First-principles data

Al3P2As (I-4m2) (+1% biaxial strain in the (110) plane, other dimensions held) was studied in PET-OMat-S (machine-learned potential), where its energy relative to the unstrained structure equals 2.298 meV atom⁻¹ and its mean biaxial stress (tension positive) equals 1.663 GPa.
Within CHGNet 0.3.0 (machine-learned potential), La6Sb3Se2S (C2/m) (+3% uniaxial strain along [010]) is found to have an energy relative to the unstrained structure of 5.886 meV atom⁻¹ and a uniaxial stress σ (positive in tension) of 1.837 GPa.
SnHg2SiAs4 (I-4) (+2% biaxial strain in (001), no Poisson relaxation) was studied in PET-MAD-S 1.6 (machine-learned potential), where its energy relative to the unstrained structure equals 8.645 meV atom⁻¹ and its mean biaxial stress (tension positive) equals 2.514 GPa.
beta-SnTe (+2% biaxial strain in (111), no Poisson relaxation) was studied in PET-OMat-S (machine-learned potential), where its energy relative to the unstrained structure equals 6.629 meV atom⁻¹ and its mean biaxial stress (tension positive) equals 1.490 GPa.
B20 MnSi (biaxially strained by +0.75% in the (001) plane) was studied in PET-OMat-S (machine-learned potential), where its energy relative to the unstrained structure equals 1.403 meV atom⁻¹ and its mean biaxial stress (tension positive) equals 2.589 GPa.
BiGaO4 (Cmmm) (+6.75% [100]/[001] shear strain) was studied in BEEF-vdW, where its energy relative to the unstrained structure equals 8.564 meV atom⁻¹ and its shear stress τ equals 3.316 GPa.
KRb2CsS2 (P-4m2) (uniaxially strained by +3.6% along [100], zero transverse strain) was studied in DFT (PBEsol), where its energy relative to the unstrained structure equals 3.897 meV atom⁻¹ and its uniaxial stress σ (positive in tension) equals 0.888 GPa.
ZrCdAg2S4 (I-42m) (biaxially strained by -1% in the (100) plane) was studied in DFT (PBEsol), where its energy relative to the unstrained structure equals 0.444 meV atom⁻¹ and its mean biaxial stress (tension positive) equals -0.285 GPa.
GePTe3 (R-3) (biaxially strained by +1.5% in the (0001) plane) was studied in vdW-DF3-opt2, where its energy relative to the unstrained structure equals 2.999 meV atom⁻¹ and its mean biaxial stress (tension positive) equals 1.112 GPa.
Within DFT (PBEsol), Ba2Bi2O2S3 (C2/m) (-1.5% biaxial strain in the (100) plane) is found to have an energy relative to the unstrained structure of 2.636 meV atom⁻¹ and a mean biaxial stress (tension positive) of -1.200 GPa.
Within DFT (PBEsol), Ga5InBAs7 (R3m) ([0001] axis strained uniaxially by +1.5%) is found to have an energy relative to the unstrained structure of 2.143 meV atom⁻¹ and a uniaxial stress σ (positive in tension) of 2.066 GPa.
hexagonal CdTe (+3% biaxial strain in (11-20), no Poisson relaxation) was studied in r2SCAN meta-GGA, where its energy relative to the unstrained structure equals 16.88 meV atom⁻¹ and its mean biaxial stress (tension positive) equals 2.402 GPa.
Within r2SCAN meta-GGA, GeSi7 (P3m1) (-0.5% biaxial strain in the (10-10) plane) is found to have an energy relative to the unstrained structure of 0.737 meV atom⁻¹ and a mean biaxial stress (tension positive) of -1.138 GPa.
Ca5B3O9F (Cm) (+1.5% uniaxial strain along [010], other dimensions held) was studied in DFT (PBEsol), where its energy relative to the unstrained structure equals 1.349 meV atom⁻¹ and its uniaxial stress σ (positive in tension) equals 2.292 GPa.
Bi2O2Te (I4/mmm) ([001] axis strained uniaxially by +1%) was studied in r2SCAN meta-GGA, where its energy relative to the unstrained structure equals 0.564 meV atom⁻¹ and its uniaxial stress σ (positive in tension) equals 0.860 GPa.
Within DFT (PBEsol), half-Heusler BiRhZr (biaxially strained by -1% in the (001) plane) is found to have an energy relative to the unstrained structure of 3.069 meV atom⁻¹ and a mean biaxial stress (tension positive) of -2.311 GPa.